First-principles data

| compound | symmetry | case | method | result |
|---|---|---|---|---|
| tetragonal YIr₂Sn | I4/mmm, #139 | - | optB88-vdW | DOS within ~0.2 eV of EF 0.254 states/eV per atom; ⟨vF⟩ 8.125 10⁵ m/s |
| tetragonal ZrCoNiSi₂ | I4̄m2, #119 | - | SCAN | DOS within ~0.2 eV of EF 0.369 states/eV per atom; spin polarization near EF 10.54 %; maximum site-projected spin moment 1.054 Bohr magnetons |
| tetragonal TiCdGa₂ | P4/mmm, #123 | - | MS2 | DOS within ~0.2 eV of EF 0.361 states/eV per atom; ⟨vF⟩ 5.937 10⁵ m/s |
| orthorhombic Cu₂PbSe₂Te | Imm2, #44 | - | optB88-vdW | DOS within ~0.2 eV of EF 0.759 states/eV per atom |
| TiZn5 | Cmmm | on the lattice of HfZn5 | r2SCAN+SOC | DOS within ~0.2 eV of EF 0.460 states/eV per atom |
| tetragonal PbGe₃ | P4̄m2, #115 | - | OFR2 | DOS within ~0.2 eV of EF 0.090 states/eV per atom |
| trigonal LaHfPt₂Ge₂ | P3̄m1, #164 | - | HSE06 | DOS within ~0.2 eV of EF 0.311 states/eV per atom; Hill-averaged shear modulus GH 56.40 GPa; Young's modulus (Voigt–Reuss–Hill average) 147.8 GPa; stiffness matrix element C11 258.2 GPa; stiffness matrix element C12 114.3 GPa; stiffness matrix element C13 77.69 GPa |
| orthorhombic ZrRh | Pnma, #62 | - | PBEsol | DOS within ~0.2 eV of EF 0.544 states/eV per atom |
| trigonal In₂AlNSb₂ | P3m1, #156 | at 4 GPa | r2SCAN | DOS within ~0.2 eV of EF 0.159 states/eV per atom; Drude plasma energy ħω_p averaged over directions 2.284 eV; ab-plane unscreened plasma frequency 2.490 eV; c-axis Drude plasma frequency 1.803 eV; (ρλ)_avg over directions 57.19 10⁻¹⁶ Ω m²; basal-plane ρλ 49.35 10⁻¹⁶ Ω m² |
| tetragonal BaPtSi₃ | I4mm, #107 | - | LDA (VWN) | DOS within ~0.2 eV of EF 0.345 states/eV per atom |
| black P | Cmce, #64 | +1.5% shear strain between [100] and [001] | optB88-vdW | DOS within ~0.2 eV of EF 0.019 states/eV per atom; energy difference ΔE with respect to the unstrained lattice 0.808 meV per atom; shear stress 0.863 GPa |
| cubic Y₆Al₂N | Fm3̄m, #225 | - | r2SCAN | DOS within ~0.2 eV of EF 0.788 states/eV per atom |
| tetragonal MgAuZn₂Se₄ | I4̄2m, #121 | +2.4% biaxial strain in the (001) plane, other dimensions held | PBEsol | DOS within ~0.2 eV of EF 0.643 states/eV per atom; energy difference ΔE with respect to the unstrained lattice 9.650 meV per atom; average in-plane normal stress (+ tensile, − compressive) 2.526 GPa |
| cubic PdZn | P2₁3, #198 | - | HSE06 | DOS within ~0.2 eV of EF 0.326 states/eV per atom |
| Ge3Si2C | P3m1 | +2.4% biaxial strain in the (11-20) plane | HSE06 | DOS within ~0.2 eV of EF 0.042 states/eV per atom |
| trigonal Pt₃SeS₃Te₂ | P3m1, #156 | -1.2% biaxial strain in the (0001) plane | optB88-vdW | DOS within ~0.2 eV of EF 0.311 states/eV per atom |